When orthorhombic Ti₄GaAl₃ (Pmmm, No. 47) (+0.5% biaxial strain in the (010) plane) is calculated with DFT-PBE (remark: doubtful), the strain energy is 0.590 meV atom⁻¹.

When hexagonal DyFeCo₄ (P-6m2, No. 187) (+1% biaxial strain in the (0001) plane, other dimensions held) is calculated with SevenNet-l3i5 (machine-learned potential), the strain energy is 2.399 meV atom⁻¹ and the mean biaxial stress (tension positive) is 2.721 GPa.

When B2 RbCl (-2.4% biaxial strain in the (110) plane) is calculated with RPBE, the strain energy is 2.741 meV atom⁻¹ and the mean biaxial stress (tension positive) is -0.546 GPa.

We ran MACE-MPA-0 (machine-learned potential) on monoclinic AlNbO₄ (C2/m, No. 12) (+2.4% uniaxial strain along [100], other dimensions held) and found that its strain energy is 5.320 meV atom⁻¹ and its longitudinal stress in uniaxial tension (+) or compression (−) is 5.634 GPa.

When ScCuS2 (P3m1) (-1.6% uniaxial strain along [0001]) is calculated with MACE-MPA-0 (machine-learned potential), the strain energy is 1.814 meV atom⁻¹ and the longitudinal stress in uniaxial tension (+) or compression (−) is -1.990 GPa.

When trigonal AuScSe₂ (P3m1, No. 156) (+1.2% biaxial strain in the (11-20) plane) is calculated with PET-OMAD-S (machine-learned potential), the strain energy is 0.706 meV atom⁻¹ and the mean biaxial stress (tension positive) is 0.375 GPa.

We ran DFT-PBEsol on tetragonal Ba₂ZrSnO₆ (P4/mmm, No. 123) (-1.2% biaxial strain in the (001) plane) and found that its strain energy is 4.842 meV atom⁻¹ and its mean biaxial stress (tension positive) is -4.320 GPa.

We ran MACE-MPA-0 (machine-learned potential) on ferroelectric LiNbO₃ (-0.75% biaxial strain in the (0001) plane) and found that its strain energy is 0.806 meV atom⁻¹ and its mean biaxial stress (tension positive) is -1.554 GPa.

When 2H-MoTe₂ (P6₃/mmc, No. 194) (-2% uniaxial strain along [11-20]) is calculated with r2SCAN+rVV10, the strain energy is 4.190 meV atom⁻¹ and the longitudinal stress in uniaxial tension (+) or compression (−) is -2.566 GPa.

We ran DFT-PBE on tetragonal MgZnO₂ (P-4m2, No. 115) (+0.5% biaxial strain in the (001) plane) and found that its strain energy is 0.165 meV atom⁻¹ and its mean biaxial stress (tension positive) is 0.485 GPa.

We ran PET-MAD-S 1.6 (machine-learned potential) on monoclinic ZnI₂O₆ (P2₁, No. 4) (-1.5% biaxial strain in the (001) plane) and found that its strain energy is 1.361 meV atom⁻¹ and its mean biaxial stress (tension positive) is -1.021 GPa.

When rhombohedral MoSn₃S₈ (R-3m, No. 166) (-1% biaxial strain in the (0001) plane) is calculated with PET-MAD-S 1.6 (machine-learned potential), the strain energy is 1.243 meV atom⁻¹ and the mean biaxial stress (tension positive) is -0.859 GPa.

When tetragonal PbS₂ (I4/mcm, No. 140) (-0.5% biaxial strain in the (100) plane) is calculated with SCAN, the strain energy is 0.270 meV atom⁻¹ and the mean biaxial stress (tension positive) is -0.364 GPa.

We ran DFT-PBE on trigonal InGa₅P₅As (P3m1, No. 156) (-1% uniaxial strain along [0001]) and found that its strain energy is 0.964 meV atom⁻¹ and its longitudinal stress in uniaxial tension (+) or compression (−) is -1.389 GPa.

We ran DFT-PBEsol on tetragonal Pb₂Hg₃S₅ (I-4m2, No. 119) (-1% biaxial strain in the (001) plane) and found that its strain energy is 0.524 meV atom⁻¹ and its mean biaxial stress (tension positive) is -0.282 GPa.

When RuNiSi2 (P21) (-2.4% biaxial strain in the (001) plane) is calculated with DFT-PBEsol (remark: doubtful), the strain energy is 17.52 meV atom⁻¹.